{"formula": "Hg2Zn3S4Se", "sg": "Imm2", "xc": "LDA", "remark": "without LO-TO splitting", "maximum zone-center phonon frequency (no LO-TO splitting) [1/cm]": 317}
{"formula": "beta-NbNO(010)", "case": "10.0 Å thick", "xc": "PBEsol", "surface energy σ [J m⁻²]": 2.93}
{"formula": "rhombohedral ordered Cd0.5Zn0.5Te", "sg": "R3m", "case": "neutral V_Te defect (next to 3 Cd and 1 Zn), 28-atom supercell, referenced to the pure elements", "xc": "PBE", "defect formation enthalpy ΔHf [eV]": 1.99}
{"formula": "trigonal SnSi5C6", "sg": "P3m1", "case": "N_C defect (site 6 of 6), substituted fraction x = 1/24", "xc": "PBEsol", "remark": "doubtful", "net spin magnetization integrated over the cell [μB]": 0.118, "max. atomic spin moment ms [μB]": 0.018}
{"formula": "In", "sg": "Im-3m", "case": "(001) surface, 11.4 Å film", "experimental value": "In (I4/mmm): mean surface energy = 0.674 J/m² (high temperature, near melting point)", "xc": "PBEsol", "remark": "doubtful: it includes the strain energy of another functional's geometry", "surface energy σ [J m⁻²]": 0.52}
{"formula": "delafossite CuInO2", "sg": "R-3m", "case": "neutral O vacancy, 28-atom cell, from the pure elements", "xc": "PBE", "defect formation enthalpy ΔHf [eV]": 3.55}
{"formula": "monoclinic Al6As3SbP2", "sg": "Cm", "xc": "PBE", "remark": "doubtful", "electron effective mass m* [m_0]": 0.32}
{"formula": "AlYO3", "sg": "P3m1", "case": "(11-20) surface, 5.0 Å film", "xc": "LDA", "avg. NN distance rNN [angstrom]": 1.831, "slab thickness between the outermost nuclei [angstrom]": 5.196, "shortest interatomic distance [angstrom]": 1.686}
{"formula": "4H-silicon carbide", "sg": "P63mc", "case": "neutral O_i defect, biaxially strained by -0.75% in the (0001) plane, cell of 32 atoms", "experimental value": "undoped SiC (4H, P63mc): band gap = 3.26 eV (below 5 K)", "xc": "GFN1-xTB (tight binding)", "calculated largest eigenvalue gap in the neighborhood of the Fermi level [eV]": 1.902, "calculated HOMO-LUMO energy gap ΔEHL [eV]": 1.902}
{"formula": "phi-AgIn2", "sg": "I4/mcm", "xc": "revPBE", "electronic DOS in a window of about ±0.2 eV centered on the Fermi energy [states/eV per atom]": 0.392}
{"formula": "Zn2Sn2Sb3P", "sg": "P1", "xc": "PBE0", "calculated band gap [eV]": 1.28}
{"formula": "orthorhombic Sr3ZrHf2O9", "sg": "Cmmm", "xc": "PBEsol", "calculated band gap [eV]": 3.52}
{"formula": "Co2CrSi", "sg": "Fm-3m", "case": "(110) surface, 8.0 Å film", "xc": "PBE", "magnetic moment [μB/atom]": 0.64}
{"formula": "monoclinic Zr2Co6Cu6P7", "sg": "Pm", "xc": "PET-OMat-S (machine-learned potential)", "K0 [GPa]": 145}
{"formula": "WC-type molybdenum phosphide(11-20)", "case": "11.2 Å thick", "xc": "PBEsol", "work function [eV]": 4.62}
{"formula": "trigonal tin dioxide (SnO2)", "sg": "P3221", "case": "(0001) face, 10.6 Å thick", "xc": "SCAN", "remark": "doubtful: it includes the strain energy of another functional's geometry", "surface energy σ [J m⁻²]": 0.49}
{"formula": "face-centered cubic silver(001)", "case": "8.1 Å thick", "xc": "PBEsol", "avg. NN distance rNN [angstrom]": 2.841, "slab thickness between the outermost nuclei [angstrom]": 6.015, "shortest interatomic distance [angstrom]": 2.841}
{"formula": "Ba2LaSbO6", "sg": "C2/m", "case": "(010) surface, 12.1 Å film", "xc": "PBEsol", "surface energy σ [J m⁻²]": 1.22}
{"formula": "cubic Si4GeC3", "sg": "P-43m", "case": "neutral V_Ge defect, 32-atom supercell, referenced to the pure elements", "xc": "PET-MAD-S 1.6 (machine-learned potential)", "defect formation enthalpy ΔHf [eV]": 1.47}
{"formula": "rhombohedral MgPbSSe(11-20)", "sg": "R3m", "case": "4.0 Å thick", "xc": "PET-OMat-S (machine-learned potential)", "surface energy σ [J m⁻²]": 0.18}
{"formula": "marcasite-type osmium diphosphide(010)", "case": "8.8 Å thick", "xc": "HSE06", "calculated minimum direct band gap [eV]": 1.256}
{"formula": "SrHfSb2Te2", "sg": "P4mm", "case": "neutral Hf-on-Sb antisite, 24-atom cell, from the pure elements", "xc": "PBE", "defect formation enthalpy ΔHf [eV]": 0.09}
{"formula": "orthorhombic VNbSe4(100)", "sg": "Cmmm", "case": "13.0 Å thick", "xc": "MACE-MPA-0 (machine-learned potential)", "surface energy σ [J m⁻²]": 0.22}
{"formula": "trigonal MgZn3S2Se2", "sg": "P3m1", "case": "Cu_Zn defect (next to 4 Se), substituted fraction x = 1/12", "xc": "WC", "remark": "doubtful: the moment doesn't fit the electron count, so bands are partly filled on this k-mesh", "net spin magnetization integrated over the cell [μB]": 0.554, "max. atomic spin moment ms [μB]": 0.177}
{"formula": "monoclinic SrSnS2(010)", "sg": "P21/c", "case": "17.5 Å thick", "xc": "rev-vdW-DF2", "electron affinity (EA) [eV]": 2.54}
{"formula": "orthorhombic ordered Mo0.5W0.5Si2(100)", "sg": "Cmmm", "case": "4.5 Å thick", "xc": "LDA", "remark": "doubtful: it includes the strain energy of another functional's geometry", "surface energy σ [J m⁻²]": 2.51}
{"formula": "Ga3PSb2", "sg": "Imm2", "case": "(010) surface, 12.7 Å film", "xc": "PBEsol", "remark": "doubtful: it includes the strain energy of another functional's geometry", "surface energy σ [J m⁻²]": 0.56}
{"formula": "titanium monosulfide (TiS)", "case": "film with its surfaces parallel to the (11-20) planes, approximately 8 Å thick, with O on the outermost S sites", "xc": "PBE", "avg. NN distance rNN [angstrom]": 2.246, "thickness d from the bottommost to the topmost atom [angstrom]": 5.896, "substituent–host NN distance in the slab [angstrom]": 1.995}
{"formula": "monoclinic CoNi3Si8", "sg": "C2/m", "case": "neutral V_Si defect (site 2 of 4), 36-atom supercell, referenced to the pure elements", "xc": "PBE", "defect formation enthalpy ΔHf [eV]": 0.99}
{"formula": "orthorhombic NbMo", "sg": "Cmmm", "case": "neutral V_Mo defect, biaxially strained by -1.5% in the (100) plane, cell of 32 atoms", "xc": "PBEsol", "electronic DOS in a window of about ±0.4 eV centered on the Fermi energy [states/eV per atom]": 0.761}
{"formula": "tetragonal ordered Mg0.5Cd0.5O", "sg": "P4/mmm", "xc": "PBE", "mean atomic volume [A^3/atom]": 11.9}
{"formula": "SnBiSbTe4", "case": "neutral Bi_Sb defect in a sheet, periodic cell with 28 atoms", "xc": "PBEsol", "electron affinity (EA) [eV]": 4.33}